Computed values

compound; case; theory; remark; energy (enthalpy) relative to AbA BcB stacking [meV per unit cell]; interlayer spacing between the facing atomic planes [Å]
WSSe bilayer (SeWS/SWSe from the bottom) with AbA AbA registry; compressive normal stress of 4 GPa across the layers, letters run bottom to top, capital letters denote anions; LDA; not checked against measurements; 218.68; 3.240
a bilayer of MoSSe (Se-Mo-S from the bottom) on MoSSe (S-Mo-Se from the bottom) midway between AbA BcB and AbA CaC stacking; under a vertical pressure of 8 GPa, sites lettered from the bottom, anions in capitals; r2SCAN+rVV10; not checked against measurements; 56.45; 2.851